At the r2SCAN with spin–orbit coupling level, Zr2RuPtSb2 [I-42d] (remark: The undoped crystal's own electrons and holes change the coefficient by 10 μV/K or more up to 10¹⁸ per cm³ at 900 K, and the second set's often at heavier doping and lower temperature too. Those values hang on the gap, and on giving electrons and holes the same relaxation time. HSE06 gives these bands a gap of 1.59 eV) shows a undoped Seebeck coefficient (a, 600 K) of 118 μV/K. According to r2SCAN with spin–orbit coupling, Bi<sub>3</sub>InTe<sub>6</sub> [#160] (remark: The undoped crystal's own electrons and holes change the coefficient by 10 μV/K or more up to 10¹⁹ per cm³ at 300 K, up to 10²⁰ at 600 K and up to 10²⁰ at 900 K, and the second set's often at heavier doping and lower temperature too. Those values, of which some even have their sign reversed, hang on the gap, and on giving electrons and holes the same relaxation time. r2SCAN usually makes a gap too narrow. HSE06 gives these bands a gap of 0.03 eV) has a undoped Seebeck coefficient (900 K) of -76 μV/K. At the r2SCAN with spin–orbit coupling level, CuSnSbSe<sub>3</sub> [#11] (remark: The undoped crystal's own electrons and holes change the coefficient by 10 μV/K or more up to 10¹⁹ per cm³ at 600 K and up to 10²⁰ at 900 K, and the second set's often at heavier doping and lower temperature too. Those values, of which some even have their sign reversed, hang on the gap, and on giving electrons and holes the same relaxation time. r2SCAN usually makes a gap too narrow. HSE06 gives these bands a gap of 0.66 eV) shows a undoped Seebeck coefficient (300 K) of -2 μV/K, a undoped Seebeck coefficient (600 K) of -9 μV/K and a undoped Seebeck coefficient (900 K) of -26 μV/K. At the HSE06 with spin–orbit coupling level, Si [Ia-3] shows a undoped Seebeck coefficient (300 K) of -13 μV/K, a undoped Seebeck coefficient (600 K) of 4 μV/K and a undoped Seebeck coefficient (900 K) of 5 μV/K.